Simulation summary

formula	space group	case	theory	remark	result	expt.
LaYNb₂O₈	No. 5	-	PBE	-	hole conductivity effective mass (directional harmonic mean) 1.824 m0	-
Pd2Ni5	C2/m	(100) surface, 12.5 Å film	LDA	-	calculated band gap 0.00 eV	-
Sc₄AlInN₆	No. 65	-	MACE-MPA-0 (machine-learned potential)	-	volume per atom 11.3 Å3/atom	-
Hf₃ZrO₈	No. 25	Va_{O}× (site 6 of 6), 24-atom cell	WC	-	calculated largest gap near EF 2.584 eV; calculated energy of the lowest unoccupied state relative to the highest occupied state 1.093 eV	-
Sr₂Hf₂Pb₂Bi	No. 9	-	MS2	-	density of states within about 0.4 eV of the Fermi energy 0.722 states/eV per atom	-
alpha-As2Te3	C2/m	(100) surface, 13.9 Å film	BLYP	-	calculated band gap 0.58 eV	bulk As2Te3 (C2/m): band gap = 1.0 eV (298 K)
H₄CoO₂Cl₂	No. 12	Te_{Cl}, 25% Te	r2SCAN	-	net spin magnetisation per cell 5 μB; highest spin moment of any atom 2.501 μB	-
MnNi₂Si	-	(110) slab, about 8 Å thick, with Fe for the outermost Mn	LDA	-	density of states within about 0.2 eV of the Fermi energy 0.908 states/eV per atom; spin polarization near the Fermi level -40.20 %; highest spin moment of any atom 3.052 μB	-
Ta₂VC₃	No. 139	(110) facet, 6.5 Å film	PBE	-	work function φ 3.60 eV	-
Fe₃Pt	-	(111) slab, about 11 Å thick	revPBE	-	work function φ 4.64 eV	-
Mg₂Sn₂As₃	No. 160	(112̄0) facet, 10.1 Å film	PBEsol	-	work function φ 4.16 eV	-
InGaAs₂	No. 160	In_{Ga}× (site 1 of 2), 32-atom cell, from the pure elements	revPBE	doubtful: it includes the strain energy of another functional's geometry	formation enthalpy 0.32 eV	-
rutile-type iridium dioxide	-	(100) facet, 4.5 Å film	PBE	-	density of states within about 0.2 eV of the Fermi energy 0.945 states/eV per atom	-
CdSnIBr₃	No. 8	-	LDA	-	volume per atom 31.2 Å3/atom	-
MgCd2O3	P3m1	(11-20) surface, 3.4 Å film	PBEsol	-	surface energy 0.77 J/m2	-
InGa₂N₃	No. 193	-	rev-vdW-DF2	-	density ρ 4.768 g cm⁻³; avg. NN distance rNN 1.887 Å; a 5.755 Å; lattice parameter c 7.193 Å; average distance d_avg from Ga to the 3 nearest atoms 1.852 Å	-